Computed values

Ag6 Co1 F12 (P$\bar{1}$, #2)
functional: r2SCAN+U
rms displacement at 298 K (Ag, a): 0.133 Å
rms displacement at 298 K (Ag, b): 0.133 Å
rms displacement at 298 K (Ag, c): 0.133 Å
rms displacement at 298 K (Co, a): 0.102 Å
rms displacement at 298 K (Co, b): 0.103 Å
rms displacement at 298 K (Co, c): 0.101 Å

Cs2 Ge1 S4 (C2/m, #12)
functional: r2SCAN and r2SCAN+rVV10
highest polar longitudinal frequency: 476 cm-1

MoSi2-type FeAl$_{2}$ (I4/mmm, #139)
functional: r2SCAN
rms displacement along one axis at 0 K (Fe): 0.037 Å
rms displacement along one axis at 0 K (Al): 0.047 Å

Si1 Te4 Zn2 (I$\bar{4}$2m, #121), T/K = 600
functional: r2SCAN+rVV10
lattice thermal conductivity (a): 2.2 W/(m K)
lattice thermal conductivity (b): 2.2 W/(m K)
lattice thermal conductivity (c): 3.2 W/(m K)